Computed values

PBE gives CoCuNi (Imm2) (+3% biaxial strain in the (100) plane) a magnetic moment of 0.8 μ_B/atom. Experimentally, Co (P63/mmc) has a saturation moment per atom of 1.7 μB (hcp). LDA (VWN) gives α-cobalt (P6_3/mmc) a magnetic moment of 1.5 μ_B/atom. PBE+D3(BJ) predicts that S2Se2VZr (Pm) (+2% uniaxial strain along [001]) has a magnetic moment of 0.2 μ_B/atom. PBE+U gives Na5Ni9O16 (P2/m) a magnetic moment of 0.2 μ_B/atom. vdW-DF2 predicts that BaCr2O6Sr (Fm-3m) (+2% biaxial strain in the (001) plane) has a magnetic moment of 0.0 μ_B/atom. PBE+U gives BaFe2O9V2 (Cmc2_1) a magnetic moment of 0.0 μ_B/atom. r2SCAN gives an atomically thin sheet of Se6Sn2V (+3% biaxial strain in its plane) a magnetic moment of 0.1 μ_B/atom. PW91 gives As3Mn4Na4P (P4mm) a magnetic moment of 0.0 μ_B/atom.